Calculated properties

Q: What does WC give for potassium lithium antimonide (KLi<sub>2</sub>Sb) in Pmmn (remark: doubtful: it includes the strain energy of another functional's geometry)?
A: The formation energy from the elements is -0.58 eV/atom.

Task: estimate the PET-MAD-S 1.6 (machine-learned potential) result for intermetallic Sc<sub>5</sub>Pd<sub>4</sub>Zn in P4/mmm.
Answer: formation energy from the elements -0.83 eV/atom

Q: What does PET-OMat-S (machine-learned potential) give for intermetallic LuScNi<sub>2</sub>Ga<sub>4</sub> in Amm2?
A: The formation energy from the elements is -0.63 eV/atom.

Q: What does DFT (PBEsol) give for Mn substituting for Hf in cotunnite HfO2 in Pnma (1 in 8)?
A: The total magnetic moment per cell is 3 μB.

Q: What does r2SCAN+D4 give for a barium dopant on a strontium site (site 2 of 2) in Sr<sub>3</sub>Bi<sub>2</sub>S<sub>4</sub>Te<sub>2</sub> in R-3m (on 1 of 9 sublattice sites)?
A: The calculated largest energy gap near the Fermi level is 1.292 eV and the calculated electronic gap between occupied and empty levels is 1.292 eV.

Task: estimate the HSE06 hybrid DFT result for a (110)-oriented surface of MgY<sub>3</sub>Pd<sub>2</sub>CuAl<sub>2</sub> in Amm2 (7.5-Å-thick slab) (remark: doubtful: it includes the strain energy of another functional's geometry).
Answer: γ<sub>surf</sub> 1.37 J/m^2

Q: What does r2SCAN meta-GGA give for a (101)-oriented surface of intermetallic Ba<sub>5</sub>Mg<sub>4</sub>In<sub>4</sub> in C2/m (4.7-Å-thick slab)?
A: The mean nearest-neighbor separation is 3.086 Å, the geometric slab thickness excluding atomic radii is 3.775 Å and the smallest interatomic separation is 2.843 Å.

Q: What does r2SCAN meta-GGA give for the (010) surface of CsHgFCl2 in P21/m (4.5 Å film) (remark: doubtful: the cells may differ in a second way, such as a distortion that only some of them made, so their differences needn't come from the stated change)?
A: The γ<sub>surf</sub> is 0.14 J/m^2.

Task: estimate the r2SCAN meta-GGA result for Hf2Ni in I4/mcm.
Answer: unit cell dimension a 6.362 Å, lattice constant c 5.228 Å, crystal density 13.05 g/cc, mean nearest-neighbor separation 2.679 Å and average bond length from Ni to its 10 closest atoms 2.692 Å
In the lab, it shows a = 6.405, c = 5.252 Å.

Task: estimate the PET-MAD-S 1.6 (machine-learned potential) result for Al4Te3SSe2 in Cm.
Answer: mean atomic volume 31.8 Å³ per atom

Q: What does revTPSS give for barium silver gold arsenide (Ba<sub>2</sub>AgAuAs<sub>2</sub>) in P-6m2?
A: The D(E) averaged from about 0.4 eV below to about 0.4 eV above E<sub>F</sub> is 0.127 states/eV per atom.

Q: What does HSE06 hybrid DFT give for a zirconium dopant on an yttrium site in yttrium ruthenium silver carbide (Y<sub>2</sub>RuAgC) in P4/mmm (on 1 of 12 sublattice sites)?
A: The D(E) averaged from about 0.4 eV below to about 0.4 eV above E<sub>F</sub> is 0.358 states/eV per atom.

Q: What does HSE06 hybrid DFT give for a (100)-oriented surface of intermetallic TiIn<sub>2</sub> in Cmmm (8.5-Å-thick slab)?
A: The work function is 4.25 eV.

Task: estimate the r2SCAN meta-GGA result for a hafnium dopant on a titanium site in zirconium titanium nitride (ZrTi<sub>2</sub>N) in Cmmm (on 1 of 18 sublattice sites).
Answer: substitution energy E<sub>sub</sub> 0.25 eV

Q: What does HSE06+D3 give for a 2D slab of Ca<sub>2</sub>SCl<sub>2</sub> in R-3m (1 ML)?
A: The calculated energy band gap is 4.94 eV.

Task: estimate the MACE-MPA-0+D3(BJ) (machine-learned potential) result for the (010) surface of K2PbSn2Se4 in C2/m (6.2 Å film).
Answer: γ<sub>surf</sub> 0.49 J/m^2

Q: What does PBEsol+D3(BJ) give for a neutral selenium monovacancy in Ba<sub>3</sub>SSe<sub>2</sub> in P-3m1 (calculated in a cell of 24 atoms)?
A: The total magnetic moment per cell is 0.000 μB and the largest local spin magnetic moment μ<sub>spin</sub> is 0.000 μB.

Task: estimate the r2SCAN meta-GGA result for a neutral scandium monovacancy (site 5 of 6) in yttrium scandium indium nitride (YSc<sub>6</sub>InN<sub>8</sub>) in R3m (calculated in a cell of 48 atoms) (remark: doubtful: the moment doesn't fit the electron count, so bands are partly filled on this k-mesh).
Answer: total magnetic moment per cell 2.28 μB and largest local spin magnetic moment μ<sub>spin</sub> 0.448 μB

Q: What does PBEsol+SOC give for ZrFe<sub>4</sub>SiGe in Cmmm?
A: The magnetic moment is 0.48 μ_B/atom.

Task: estimate the MS-PBEl result for a (110)-oriented surface of intermetallic MgNbPt<sub>2</sub> in P4/mmm (4.0-Å-thick slab).
Answer: work function 4.25 eV

Q: What does MN15 give for 2H-BaNiO3 in P63/mmc?
A: The calculated largest energy gap near the Fermi level is 5.020 eV and the calculated electronic gap between occupied and empty levels is 5.020 eV.

Task: estimate the DFT (PBEsol) result for ordered Cd<sub>0.2</sub>Hg<sub>0.8</sub>S<sub>0.4</sub>Se<sub>0.6</sub> in Imm2.
Answer: formation energy from the elements -0.27 eV/atom

Task: estimate the DFT (PBEsol) result for a (100)-oriented surface of intermetallic Cr<sub>3</sub>Al<sub>4</sub> in I4/mmm (6.0-Å-thick slab) (remark: doubtful: the cells may be in different spin or electronic states, so their differences needn't come from the stated change).
Answer: work function 4.07 eV

Q: What does DFT-LDA give for ordered Mg<sub>1.5</sub>Zn<sub>0.5</sub>AgF<sub>5</sub> in Cm?
A: The mixing energy relative to Mg<sub>2</sub>AgF<sub>5</sub> and Zn<sub>2</sub>AgF<sub>5</sub> in the Cmcm structure is 0.058 meV atom⁻¹.